crystal  space group  system  functional  remark  result
SnP2S7  #41  -  r2SCAN+rVV10  -  volume 25.3 Å³ per atom
Ag4Mg  #11  -  r2SCAN+rVV10  -  magnetic moment 0.00 μB per atom
CuAg3TeSe(310) slab  #199  -  r2SCAN+rVV10  perhaps lowered by a distortion  surface energy 0.51 J/m²
AlGaCuPN4  #82  -  HSE06  -  calculated least direct gap 3.88 eV; calculated band gap with spin-orbit coupling 2.98 eV
Ti2MnSb3  P63/mmc  (10-13) surface  r2SCAN  -  surface energy 1.03 J/m²
defect chalcopyrite ZnGa2Se4  I-4  -  an optimally tuned hybrid (PBE-based, with a spin-orbit correction)  -  calculated excess of the least direct gap over the band gap, by the optimally tuned hybrid 0.00 eV
VMnO4  #74  -  r2SCAN+U  not an altermagnet  spin polarisation of a current along its best direction 0.00 %; largest altermagnetic splitting 0.00 eV; mean altermagnetic splitting 0.000 eV
GaNiSc  #62  -  the RPA on formation and cohesion (on r2SCAN's orbitals)  -  formation energy by the RPA -0.67 eV per atom; cohesive energy by the RPA 4.31 eV per atom
Mn3Ni4Ga  P4/mmm  -  r2SCAN  the magnetic order is undecided  largest atomic moment 3.80 μB; magnetisation 1.72 T; size of the spin polarisation at Fermi level 31 %; lead of parallel spins over the best other order 0.0 meV per magnetic atom
SrCrCoPdP3  Pc  -  r2SCAN  -  volume 17.0 Å³ per atom
CrNaRbSe2  #11  -  r2SCAN+rVV10  -  formation energy -1.03 eV per atom
TiHf2N4  #91  -  r2SCAN  -  density 8.84 g/cm³; energy above competing phases 71 meV/atom; cohesive energy 6.97 eV/atom
WAl2O5  #14  -  HSE06  -  calculated least direct gap 0.52 eV; density 7.00 g/cm³
ZnGeSiO5  #15  -  r2SCAN+rVV10  -  density 4.80 g/cm³; energy above competing phases 48 meV/atom; cohesive energy 5.35 eV/atom
ScAg2Cl7  #2  -  r2SCAN+rVV10  -  magnetic moment 0.00 μB per atom
Cr7Ge  R-3m  -  r2SCAN  -  density 6.91 g/cm³; energy above competing phases 20 meV/atom; cohesive energy 3.52 eV/atom; states at Fermi level 0.43 per eV per atom
1T-CrS2  -  double counting: fixed, bands: r2scan, kelvin: 600  r2SCAN+DMFT at 600 K with a fixed double counting  -  magnetic ions' share of the states at the poorer edge of the gap by DMFT, taken as 0 if there is no gap or a wide band sets it 0.00 %
Cr4NbC3  #166  -  r2SCAN  -  density 6.28 g/cm³; energy above competing phases 65 meV/atom; cohesive energy 5.50 eV/atom; states at Fermi level 0.35 per eV per atom
δ-SnAu  #194  -  r2SCAN  -  bulk modulus 86 GPa
NbAl3O6  #166  -  r2SCAN  -  formation energy -2.81 eV per atom
TiSrAsF  #129  -  r2SCAN+U  the magnetic order is undecided  largest atomic moment 1.44 μB; magnetisation 0.29 T; size of the spin polarisation at Fermi level 97 %; lead of parallel spins over the best other order 0.1 meV per magnetic atom
AuHfTiO5  P21/c  -  r2SCAN+U  -  formation energy -2.66 eV per atom
HgC4F6  P-1  -  rev-vdW-DF2  -  formation energy -0.82 eV per atom
Cs2SnGeCl6  R3m  -  HSEsol  -  magnetic moment 0.00 μB per atom